Simulation summary

A surface Mo atom (bonded to 10 Mo, and to O of the adsorbate; 0.1 Å above the adsorbate-free surface's top heavy atom; one of 2 alike) beside reacted AlMe2(OiPr) (split into C4H10AlO (on Mo) and CH3 (on Mo)) on clean Mo(110) (adsorption density 0.89 nm⁻²) was studied in r²SCAN on r²SCAN+rVV10 geometries (remark: other products may be lower), where its net Bader charge of the molybdenum atom in the ground state equals 0.11 e, its final-state partial charge on Mo from Bader analysis, including the charge of the core hole equals -0.33 e and its full span of initial-state Mo 3d5/2 XPS shifts within the set of like atoms (highest − lowest) equals 0.09 eV.